* cubic Sc2O3 [Ia-3], substitutional Al impurity at the Sc site, -1 charge state, C1 symmetry, close to S6: RPBE at r2SCAN's lattice ⟨d(Al–O)⟩ over 5 O neighbors of the defect Al 1.964 Å